{"formula": "GaAs(110), with one OH on each top Ga and one H on each top As", "case": "etch step *Ga + *OH + HI(g) → *Ga-I + H2O(g) (HI turning OH into H2O), 1.35 nm² cell", "xc": "r2SCAN+rVV10", "remark": "the saddle covers only a later part of the step; the surface is metastable, as it has a lower form", "Bader charge of the reacting Ga atom at the transition state [e]": 1.07, "Bader charge of the reacting O atom at the transition state [e]": -1.28, "Bader charge of the reacting I atom at the transition state [e]": -0.64, "Bader charge of the reacting H atom at the transition state [e]": 0.60}
{"formula": "bare GaN film surface, (10-10) orientation", "case": "reaction SiMe3(NMe2) → SiMe3* + NMe2* (dissociative adsorption), 0.99 nm² cell", "xc": "r2SCAN+rVV10", "Bader charge of the reacting Ga atom at the transition state [e]": 1.67, "Bader charge of the reacting Si atom at the transition state [e]": 2.90}